* orthorhombic TaAgPd (Ama2): HISS theoretical band gap 0.00 eV
* hexagonal HfSiC2 (P63mc): DFT (LDA) effective mass of electrons 0.30 mₑ
* tetragonal EuFeCoP2 (I-4m2): DFT-PBEsol ΔHf -1.05 eV/atom
* monoclinic Li2YSbTe3Se (Pm): PET-OMAD-S (machine-learned potential) cell volume per atom 26.3 Å3/atom
* TaNbMo10 (C2/m): DFT-HSE06 electronic density of states near the Fermi level (within about 0.4 eV) 0.409 states/eV per atom
* rhombohedral Zr3S2Se4 (R3), pressure: 1.5 GPa: HSE06+D3 lowest ω_opt(Γ) (< 0 if imaginary) 68.59 cm⁻¹
* NaSr2LaSe4 (P2/m), -0.5% biaxial strain in the (001) plane: vdW-DF E(ε) − E(0) 0.330 meV atom⁻¹, average in-plane stress (σxx + σyy)/2 (tensile > 0) -0.348 GPa
* zinc-blende boron arsenide, +1% (110) biaxial strain: DFT-HSE06 lowest ω_opt(Γ) (< 0 if imaginary) 702.3 cm⁻¹
* tetragonal Ag2ZnTiS4 (I-4): DFT-PBEsol lowest ω_opt(Γ) (< 0 if imaginary) 34.84 cm⁻¹, mean clamped-ion dielectric constant 9.123, n_avg (long-wavelength limit, mean over directions) 3.020
* tetragonal Cd3Zn2SeTe4 (I-4m2): DFT-PBEsol lowest ω_opt(Γ) (< 0 if imaginary) 28.94 cm⁻¹
* In2GaBSb2As2 (Pmm2): PET-OMAD-S (machine-learned potential) VRH shear modulus G 26.22 GPa, VRH-averaged elastic modulus E 68.27 GPa, νH 0.302, Vickers hardness HV from an empirical formula 3.960 GPa, longitudinal sound velocity vl (polycrystalline) 4.003 km s⁻¹, polycrystalline transverse sound velocity 2.133 km s⁻¹
* SrCaCdAsSb (Cmc21), +2% uniaxial strain along [100], other dimensions held: DFT-PBEsol lowest ω_opt(Γ) (< 0 if imaginary) 47.99 cm⁻¹
* trigonal Ga2Al2P3Bi (P3m1): DFT-r2SCAN density ρ 4.491 g/cc, mean NN distance 2.410 Å, lattice parameter a 3.991 Å, cell parameter along the c axis 13.28 Å, Bi-site bond length averaged over the 4 nearest neighbours 2.645 Å
* cubic Rb2SrCdCl6 (Fm-3m): optB88-vdW (remark: doubtful) hole conductivity effective mass (directional harmonic mean) 1.875 mₑ
* monoclinic BaSr3Li4Sb4 (C2/m): DFT-r2SCAN theoretical direct band gap 1.369 eV
* Sc2HfWO (P4/mmm): DFT-HSE06 electronic density of states near the Fermi level (within about 0.2 eV) 0.370 states/eV per atom